DFT results

At the hybrid DFT (HSE06) level, NiCu₃O₆ (space group Cmmm) (remark: doubtful: it includes the strain energy of another functional's geometry) shows an energy of formation of -0.40 eV per atom.

According to PET-OMAD-S (machine-learned potential), AlMo (space group C2/m) has an energy of formation of -0.13 eV per atom.

According to DFT (PBEsol), MnNi6 (space group C2/m) has an energy of formation of 0.00 eV per atom.

At the WC level, SrNa₂SiTe₄ (space group I222) shows an energy of formation of -0.82 eV per atom.

According to DFT (r2SCAN), a 2D sheet of Ge₂SSe₃ has an energy of formation of -0.16 eV per atom.

At the RPA@r2SCAN level, TaCu₃ (space group Fm3̄m) shows an energy of formation of 0.14 eV per atom.

At the GAM level, Ca₂Zr₂S₃O₃ (space group Fmm2) (remark: doubtful: it includes the strain energy of another functional's geometry) shows an energy of formation of -2.06 eV per atom.

According to r2SCAN+rVV10, Mn2CAs2O2 (space group C2/m) (remark: doubtful: it includes the strain energy of another functional's geometry) has an energy of formation of -0.57 eV per atom.

Measurements on IrSi (Pnma) find a formation enthalpy of -133.89 kJ/mol. According to vdW-DF-cx, iridium monosilicide (IrSi) (space group Pmmn) (remark: doubtful: it includes the strain energy of another functional's geometry) has an energy of formation of -0.57 eV per atom.

At the hybrid DFT (HSE06) level, PtCu₆Pb (space group P6̄m2) (remark: doubtful: it includes the strain energy of another functional's geometry) shows an energy of formation of -0.01 eV per atom.

According to SevenNet-l3i5 (machine-learned potential), MoPtB2 (space group Pnma) has an energy of formation of -0.24 eV per atom.

According to RPA@r2SCAN, MoRu₅ (space group Cmmm) has an energy of formation of 0.07 eV per atom.